With vdW-DF, we obtain for a sheet of In₂Sb₄Te₉ in Cm (1 ML) (remark: doubtful: it includes the strain energy of another functional's geometry) a heat of formation of -0.05 eV atom⁻¹. With r2SCAN+D3(BJ), we obtain for the (100) facet of VAlO₃ in P2₁/m (4.9 Å thick film) (remark: not the ground state) a γ_surf of 1.77 J/m2.